DFT results

r²SCAN+SOC predicts that a (110) slab of tetragonal BaSr2Zn (P4/mmm) (11.2 Å slab) (remark: doubtful: it includes the strain energy of another functional's geometry) has a surface energy of 0.41 J/m².
GGA-PBEsol gives a (010) slab of monoclinic Na2TiNi2S4 (C2/m) (5.2 Å slab) a surface energy of 0.88 J/m².
r²SCAN gives a (110) slab of tetragonal Hf5Ru4Zn (P4/mmm) (9.1 Å slab) a surface energy of 2.31 J/m².
r²SCAN predicts that a (010) slab of orthorhombic Hf2N2Se (Immm) (12.3 Å slab) has a surface energy of 1.05 J/m².
GGA-PBEsol gives a (100) slab of monoclinic Ga4Al2AsSb5 (C2) (19.2 Å slab) a surface energy of 0.61 J/m².
r²SCAN+rVV10 predicts that the (100) surface of La3Ni7Cu2 (C2/m) (12.3 Å film) has a surface energy of 1.64 J/m².
GGA-PBEsol gives the (010) surface of Y4SnTe4 (C2/m) (4.3 Å film) a surface energy of 0.72 J/m².
HSE predicts that the (100) surface of W6Mo (Fmmm) (7.9 Å film) (remark: doubtful: it includes the strain energy of another functional's geometry) has a surface energy of 4.35 J/m².
AM05 predicts that the (110) surface of PdAu2Sn2Sb2 (C2/m) (11.8 Å film) (remark: doubtful: it includes the strain energy of another functional's geometry) has a surface energy of 0.74 J/m².
DFT-LDA gives the (010) surface of Sr2Ir2CuSi3 (Amm2) (10.5 Å film) (remark: doubtful: it includes the strain energy of another functional's geometry) a surface energy of 1.65 J/m².
GGA-PBEsol gives a (100) slab of tetragonal LaFeSn3 (I4mm) (9.3 Å slab) a surface energy of 0.97 J/m².
MACE-MPA-0 (machine-learned potential) gives a (110) slab of cubic LiCu2Si (Fm-3m) (4.0 Å slab) a surface energy of 0.90 J/m².
PET-OMAD-S (machine-learned potential) predicts that a (10-10) slab of trigonal KRhTe2 (P-3m1) (17.7 Å slab) has a surface energy of 0.45 J/m².
GGA-PBEsol predicts that a (001) slab of monoclinic Pd3Ag2Sn (P2/m) (13.9 Å slab) has a surface energy of 1.12 J/m².
HSE gives the (100) surface of PdNiAu6 (I4/mmm) (8.1 Å film) (remark: doubtful: it includes the strain energy of another functional's geometry) a surface energy of 1.11 J/m².
PET-OMat-S (machine-learned potential) gives a (110) slab of tetragonal Pt2Pd3Cu (P4/mmm) (7.8 Å slab) a surface energy of 1.67 J/m².
r²SCAN gives the (100) surface of CsCuF3 (I4/mcm) (12.9 Å film) a surface energy of 0.29 J/m².
SevenNet-l3i5 (machine-learned potential) predicts that a (110) slab of cubic NbMnRuIr (F-43m) (4.4 Å slab) has a surface energy of 2.19 J/m².
DFT-LDA predicts that the (11-20) surface of α-Ga2O3 (R-3c) (10.0 Å film) (remark: doubtful: it includes the strain energy of another functional's geometry) has a surface energy of 1.98 J/m².
r²SCAN predicts that the (11-20) surface of MgCuAs (P3m1) (6.2 Å film) has a surface energy of 0.72 J/m².
r²SCAN+SOC predicts that a (001) slab of monoclinic V10Mo (C2/m) (11.2 Å slab) (remark: doubtful: it includes the strain energy of another functional's geometry) has a surface energy of 3.09 J/m².
optB88-vdW gives the (110) surface of BaSiF6 (Fm-3m) (12.1 Å film) a surface energy of 0.57 J/m².
PET-MAD-S 1.6 (machine-learned potential) gives the (100) surface of Hg5S2Se2Te (I-4m2) (4.3 Å film) a surface energy of 0.17 J/m².
r²SCAN predicts that the (11-20) surface of PtPd2Ge4 (R-3m) (9.8 Å film) has a surface energy of 0.98 J/m².
GGA-PBEsol gives a (11-20) slab of hexagonal CoNi5 (P-6m2) (7.3 Å slab) a surface energy of 2.75 J/m².
r²SCAN gives a (100) slab of tetragonal Sc2Ni2In (P4/mbm) (10.6 Å slab) a surface energy of 1.54 J/m².
HSE gives a (001) slab of orthorhombic Ni8ZnSi2 (Immm) (10.6 Å slab) (remark: doubtful: it includes the strain energy of another functional's geometry) a surface energy of 2.35 J/m².
HSE gives a (100) slab of tetragonal PtAu (P4/nmm) (11.2 Å slab) (remark: doubtful: it includes the strain energy of another functional's geometry) a surface energy of 1.39 J/m².
GGA-PBEsol predicts that a (10-10) slab of O3-LiMoO2 (5.6 Å slab) has a surface energy of 1.87 J/m².
r²SCAN+SOC predicts that the (010) surface of Mg3IrCu (Cmcm) (16.4 Å film) (remark: doubtful: it includes the strain energy of another functional's geometry) has a surface energy of 0.58 J/m².
MACE-MPA-0 (machine-learned potential) predicts that a (110) slab of tetragonal Ag8Sb (I4/mmm) (12.3 Å slab) has a surface energy of 0.92 J/m².
BEEF-vdW gives a (010) slab of monoclinic La3In2Ga2 (C2/m) (4.1 Å slab) (remark: doubtful: it includes the strain energy of another functional's geometry) a surface energy of 0.94 J/m².